crystal & symmetry & method & remark & heat of formation [eV/atom] \\
\hline
GaAl3 & Cmmm & r2SCAN+SOC & - & 0.05 \\
MgZrZn2 & Amm2 & HSE06 hybrid DFT & doubtful: it includes the strain energy of another functional's geometry & -0.14 \\
HfNbSnC & P-3m1 & DFT (PBEsol) & - & -0.70 \\
RbAlPH & P63mc & mBEEF & - & -0.61 \\
Sc3P2Se & Immm & DFT (PBEsol) & - & -1.67 \\
AgCd2AlO4 & I-42m & HSE06 hybrid DFT & - & -1.49 \\
HfSe2I2 & C2/m & DFT-LDA & doubtful: it includes the strain energy of another functional's geometry & -1.05 \\
V6C3N & R3 & MACE-MPA-0 (machine-learned potential) & - & -0.67 \\
Ga2AlSbAs2 & Cm & DFT-LDA & - & -0.30 \\
SrAl2SnSi & I4mm & HSE06 hybrid DFT & doubtful: it relaxed to a cell whose proportions differ from the given one's by over 8% & -0.22 \\
MgPtPdSn & Pmmm & DFT (PBEsol) & - & -0.65 \\
BaLaCoSe4 & I4mm & mBEEF & - & -1.44 \\